Calculated properties

PtPd<sub>5</sub>Si<sub>3</sub> [Amm2, orthorhombic], neutral V<sub>Pd</sub> defect (site 1 of 3), 36-atom supercell, referenced to the pure elements; r2SCAN+D3(BJ)+SOC (remark: doubtful: it includes the strain energy of another functional's geometry); E<sub>form</sub> 1.81 eV
ordered Ge<sub>0.25</sub>Si<sub>0.75</sub>O<sub>2</sub> [P2/m, monoclinic], neutral Si<sub>Ge</sub> defect, 48-atom supercell, referenced to the pure elements; MACE-MPA-0 (machine-learned potential); E<sub>form</sub> -3.11 eV
ZrTiSe2Te2, neutral Te vacancy (next to 2 Ti and 1 Zr) in a sheet, 36-atom cell, from the pure elements; r2SCAN meta-GGA (remark: doubtful: it includes the strain energy of another functional's geometry); E<sub>form</sub> 1.60 eV
Sc<sub>6</sub>InN<sub>7</sub> [Immm, orthorhombic], neutral V<sub>Sc</sub> defect (site 1 of 3), 28-atom supercell, referenced to the pure elements; revPBE (remark: doubtful: it includes the strain energy of another functional's geometry); E<sub>form</sub> 9.27 eV
In<sub>2</sub>Ga<sub>2</sub>AlP<sub>5</sub> [Cm, monoclinic], neutral V<sub>P</sub> defect (next to 2 Ga and 2 In), 30-atom supercell, referenced to the pure elements; DFT (PBEsol); E<sub>form</sub> 2.72 eV
HfTi2N3 [I4/mmm], neutral Ti vacancy, 30-atom cell, from the pure elements; SevenNet-0 (machine-learned potential); E<sub>form</sub> 3.38 eV
CdZnSSe [R3m, rhombohedral], neutral V<sub>Cd</sub> defect, 28-atom supercell, referenced to the pure elements; MACE-MPA-0 (machine-learned potential); E<sub>form</sub> 2.54 eV
In<sub>2</sub>Al<sub>4</sub>NP<sub>5</sub> [P1, triclinic], neutral P<sub>Al</sub> defect (site 3 of 4), 24-atom supercell, referenced to the pure elements; WC (remark: doubtful: it includes the strain energy of another functional's geometry); E<sub>form</sub> 2.27 eV
Li<sub>3</sub>Ag<sub>3</sub>Sn<sub>2</sub> [Pmm2, orthorhombic], neutral Sn<sub>i</sub> defect, -1% biaxial strain in the (001) plane of the ordered structure, 32-atom supercell, referenced to the pure elements; r2SCAN meta-GGA; E<sub>form</sub> 1.73 eV
Ruddlesden–Popper Li<sub>2</sub>SrNb<sub>2</sub>O<sub>7</sub> [Cmcm, orthorhombic], neutral V<sub>O</sub> defect (site 2 of 4), 24-atom supercell, referenced to the pure elements; MACE-MPA-0 (machine-learned potential); E<sub>form</sub> 5.09 eV
YAl<sub>2</sub>In<sub>2</sub>N<sub>5</sub> [R3m, rhombohedral], neutral N<sub>i</sub> defect, 40-atom supercell, referenced to the pure elements; DFT (PBE) (remark: doubtful: it includes the strain energy of another functional's geometry); E<sub>form</sub> 2.38 eV
NbWSe3Te [P3m1], neutral W vacancy, 24-atom cell, from the pure elements; PBE+D3(BJ); E<sub>form</sub> 4.54 eV
RuB<sub>2</sub> (ruthenium diboride) [Pmmn, orthorhombic], neutral B<sub>i</sub> defect, B-rich case, periodic cell with 24 atoms; r2SCAN meta-GGA; E<sub>form</sub> 3.13 eV
ordered Sn<sub>0.2</sub>Si<sub>0.3</sub>Ge<sub>0.5</sub> [Cm, monoclinic], neutral V<sub>Sn</sub> defect, 30-atom supercell, referenced to the pure elements; r2SCAN meta-GGA (remark: doubtful); E<sub>form</sub> 2.69 eV
Pt3TeSe5 [P3m1], neutral Pt vacancy (site 2 of 3), 36-atom cell, from the pure elements; PBE+D3(BJ); E<sub>form</sub> 2.15 eV
ZnGaPS [R3m, rhombohedral], neutral V<sub>Ga</sub> defect, 28-atom supercell, referenced to the pure elements; PBEsol+D3(BJ) (remark: doubtful: it includes the strain energy of another functional's geometry); E<sub>form</sub> 4.96 eV
SnGe<sub>7</sub>SSe<sub>7</sub> [Pm, monoclinic], neutral V<sub>Se</sub> defect (site 4 of 7), 32-atom supercell, referenced to the pure elements; rVV10; E<sub>form</sub> 1.51 eV
Na<sub>3</sub>CaYSe<sub>4</sub> [P-43m, cubic], neutral Ca<sub>Na</sub> defect, 36-atom supercell, referenced to the pure elements; r2SCAN meta-GGA; E<sub>form</sub> 0.33 eV
LiNbO<sub>2</sub> (lithium niobite) [P6<sub>3</sub>/mmc, hexagonal], neutral V<sub>Nb</sub> defect, 32-atom supercell, referenced to the pure elements; r2SCAN meta-GGA; E<sub>form</sub> 3.91 eV
Ca<sub>6</sub>O<sub>4</sub>SeS [P-3m1, trigonal], neutral V<sub>O</sub> defect (site 2 of 2), 36-atom supercell, referenced to the pure elements; PBE+D3(BJ) (remark: doubtful: it includes the strain energy of another functional's geometry); E<sub>form</sub> 6.65 eV
Cu<sub>2</sub>AlGaO<sub>4</sub> [P-3m1, trigonal], neutral Ga<sub>Cu</sub> defect, 32-atom supercell, referenced to the pure elements; SevenNet-l3i5+D3(BJ) (machine-learned potential); E<sub>form</sub> -0.34 eV
PbGe [F-43m, cubic], neutral Pb<sub>Ge</sub> defect, Pb-rich case, periodic cell with 32 atoms; PET-MAD-S 1.6 (machine-learned potential); E<sub>form</sub> 0.44 eV
Zr<sub>2</sub>CSe [R-3m, rhombohedral], neutral Se<sub>C</sub> defect, 28-atom supercell, referenced to the pure elements; DFT (PBE) (remark: doubtful: it includes the strain energy of another functional's geometry); E<sub>form</sub> 1.82 eV
Sr<sub>2</sub>TlAsI<sub>2</sub> [P-6m2, hexagonal], neutral V<sub>As</sub> defect, +0.75% biaxial strain in the (0001) plane of the ordered structure, 24-atom supercell, referenced to the pure elements; SevenNet-l3i5 (machine-learned potential); E<sub>form</sub> 1.39 eV